lithium lutetium telluride LiLuTe2 in P-3m1, #164; DFT-PBEsol (remark: without LO-TO splitting); highest-frequency Γ mode without LO–TO splitting 283 1/cm
MgSc5Pt4 intermetallic in P4/mmm, #123; PET-MAD-S 1.6 (machine-learned potential) (remark: without LO-TO splitting); highest-frequency Γ mode without LO–TO splitting 285 1/cm